Computed values

| compound | symmetry | system | functional | remark | result |
|---|---|---|---|---|---|
| Sc2InN3 | Cmcm | (001) surface, 6.8 Å film | hybrid DFT (HSE06) | - | calculated minimum direct band gap 2.541 eV |
| hexagonal ordered TaW0.5Mo0.5P2 | P-6m2, #187 | - | DFT-LDA | - | D(E) averaged from about 0.2 eV below to about 0.2 eV above E_F 0.459 states/eV per atom |
| tetragonal BaCaZn | P4/nmm, #129 | - | v2-sregTM | - | D(E) averaged from about 0.2 eV below to about 0.2 eV above E_F 0.965 states/eV per atom |
| monoclinic IrCo3Ni4 | C2/m, #12 | neutral Ni vacancy defect (next to 5 Co, 1 Ir and 6 Ni), 32-atom cell | DFT (r2SCAN) | - | D(E) averaged from about 0.4 eV below to about 0.4 eV above E_F 1.004 states/eV per atom; spin polarisation in the vicinity of the Fermi level -61.27 %; net spin magnetisation per cell 36.02 μB; maximum atom-resolved spin moment 2.058 μB |
| MoSi2-type Ti2Pd (101) | - | 14.7 Å film | BLYP | doubtful: it includes the strain energy of another functional's geometry | γ_surf 1.4 J m⁻² |
| orthorhombic Fe3Al2B2 (110) | Cmmm, #65 | 11.4 Å film | DFT (PBEsol) | - | D(E) averaged from about 0.2 eV below to about 0.2 eV above E_F 0.702 states/eV per atom; spin polarisation in the vicinity of the Fermi level -4.08 %; maximum atom-resolved spin moment 1.541 μB |
| In2GaAl3Sb6 | P1 | neutral Ga-on-In antisite (site 2 of 2), 36-atom cell | HSEsol | - | calculated largest energy gap near the Fermi level 1.100 eV; calculated ε(lowest unoccupied) − ε(highest occupied) 1.100 eV |
| hexagonal Mg2PtSn (0001) | P6_3/mmc, #194 | 8.4 Å film | mTASK | - | E_vac − E_F 1.5 eV |
| Sr3Co2O4Cl2 | I4/mmm | - | PBEsol+DMFT | - | largest local d moment surviving at long times in the paramagnet 2.837 μB; largest instantaneous d-shell moment m_inst 2.878 μB |
| YPd2Al3 | P6/mmm | Ni substituting for Al, 1 in 18 | DFT (r2SCAN) | - | substitution energy E_sub 0.8 eV |
| trigonal MnPt2O6 | P-31m, #162 | - | rev-vdW-DF2 | - | calculated E_g 1.0 eV |
| trigonal TiTa2Nb5C4 | P3m1, #156 | - | DFT (r2SCAN) | - | D(E) averaged from about 0.4 eV below to about 0.4 eV above E_F 0.475 states/eV per atom |
| monoclinic ordered W0.75Mo0.25O2 | Cm, #8 | neutral W vacancy defect (site 3 of 3), 36-atom cell, from the pure elements | MS-PBEl | doubtful: it includes the strain energy of another functional's geometry | energy of formation -0.2 eV |
| Cs2Al2P2S | C2/m | (010) surface, 5.9 Å film | DFT (PBEsol) | - | calculated minimum direct band gap 1.474 eV |
| hexagonal La4MnOSe6 | P6_3mc, #186 | Sr-for-La substitution (site 1 of 2), 1 in 8 | MN15 | doubtful | calculated ε(lowest unoccupied) − ε(highest occupied) 0.000 eV |
| rhombohedral ordered CdS0.75Se0.125Te0.125 | R3m, #160 | neutral Cd vacancy defect (site 5 of 8), 48-atom cell, from the pure elements | DFT-LDA | doubtful: it includes the strain energy of another functional's geometry | energy of formation 4.1 eV |
| Ti2ZrMoTe8 | - | neutral Te vacancy defect (next to 2 Ti and 1 Zr) in a sheet, 24-atom cell | mBEEF | not the ground state | D(E) averaged from about 0.4 eV below to about 0.4 eV above E_F 0.284 states/eV per atom; spin polarisation in the vicinity of the Fermi level 34.30 %; net spin magnetisation per cell 6.105 μB; maximum atom-resolved spin moment 2.106 μB |
| trigonal ordered Ba0.5Sr0.5AgSb | P-3m1, #164 | neutral Sb vacancy defect, 24-atom cell, from the pure elements | DFT (r2SCAN) | - | energy of formation 3.4 eV |
| trigonal Zr2S3 | P-31c, #163 | - | HSE03 | - | D(E) averaged from about 0.4 eV below to about 0.4 eV above E_F 0.357 states/eV per atom |
| Ti2Pt9Zn | P4/mmm | neutral Pt vacancy (site 2 of 4), 24-atom cell, from the pure elements | r2SCAN+D3(BJ)-ATM | - | energy of formation 2.1 eV |
| 1T-SnSSe | - | two-dimensional crystal, 2 layers | rev-vdW-DF2 | doubtful | VBM depth below vacuum 6.5 eV |
| hexagonal BeHfSi (11-20) | P6_3/mmc, #194 | 3.7 Å film | DFT (PBEsol) | - | E_vac − E_F 4.4 eV |
| orthorhombic YCuPbS3 | Pnma, #62 | Bi-for-Pb substitution, 1 in 8 | hybrid DFT (HSE06) | - | calculated largest energy gap near the Fermi level 1.045 eV; calculated ε(lowest unoccupied) − ε(highest occupied) 0.700 eV; net spin magnetisation per cell 1 μB; maximum atom-resolved spin moment 0.305 μB |
| orthorhombic InAlGaN3 | Pmn2_1, #31 | - | DFT (PBEsol) | - | directionally averaged hole effective mass (harmonic mean) 0.559 m₀; formation energy referenced to the Pmn21 phases of InGa2N3 and InAl2N3 -7.187 meV atom⁻¹ |
| monoclinic BaGaP2O8 | C2/m, #12 | neutral native Ga interstitial, 36-atom cell | DFT (r2SCAN) | - | largest displacement of a host atom 0.608 angstrom |
| tetragonal Yb5Cu2Cd | I4/mcm, #140 | neutral Yb vacancy defect (14-fold site), 32-atom cell, from the pure elements | DFT (r2SCAN) | - | energy of formation 1.3 eV |
| Fr2ZnF4 | I4/mmm | O substituting for F (next to 1 Zn), 1 in 20 | DFT (PBEsol) | - | substitution energy E_sub 4.0 eV |
| tetragonal VCr2Mn (100) | I4/mmm, #139 | 10.0 Å film | r2SCAN-L | doubtful: it includes the strain energy of another functional's geometry | γ_surf 3.2 J m⁻² |
| CaCrO3 | Pnma | (001) surface, 7.8 Å film | DFT (r2SCAN) | not the ground state | calculated E_g 0.0 eV |
| tetragonal Y5InSe4 (110) | I4/m, #87 | 12.9 Å film | hybrid DFT (HSE06) | - | E_vac − E_F 2.4 eV |
| cubic MnFeNiGa (110) | F-43m, #216 | 4.0 Å film | HISS | doubtful: it includes the strain energy of another functional's geometry | γ_surf 0.6 J m⁻² |
| Y3ZnGa2 | - | (110) film, about 10 Å thick, with Sn for the outermost Ga | SG4 | - | E_vac − E_F 3.8 eV |